Calculated properties

Compound; Symmetry; Case; Theory; Result
Y3ONTe2; Pnma, no. 62; at 600 K; r2SCAN; "cubic-to-harmonic force ratio in percent at classical thermal displacements 22; % of heat-carrying phonon scattering from 4ph processes 12; wave-like tunneling share of κ_L in percent 17"
Ba2Bi2O2S3; C2/m; holes; HSE06+SOC; "Seebeck coefficient at room temperature and a carrier concentration of 1e+18 cm⁻³ 478 μV/K; Seebeck coefficient at room temperature and a carrier concentration of 1e+19 cm⁻³ 285 μV/K; Seebeck coefficient at room temperature and a carrier concentration of 1e+20 cm⁻³ 136 μV/K; Seebeck coefficient at room temperature and a carrier concentration of 1e+21 cm⁻³ 48 μV/K"
Ba3CaSn2O6; P-3m1; holes; HSE06+SOC; "Seebeck coefficient at 600 K and a carrier concentration of 1e+18 cm⁻³ 557 μV/K; Seebeck coefficient at 600 K and a carrier concentration of 1e+19 cm⁻³ 360 μV/K; Seebeck coefficient at 600 K and a carrier concentration of 1e+20 cm⁻³ 177 μV/K; Seebeck coefficient at 600 K and a carrier concentration of 1e+21 cm⁻³ 54 μV/K"
Ca4SbPO; I4mm, no. 107; at 300 K; r2SCAN; "frequency at which the normalised accumulated lattice thermal conductivity reaches 50% 52 cm^-1; frequency at which the normalised accumulated lattice thermal conductivity reaches 90% 250 cm^-1"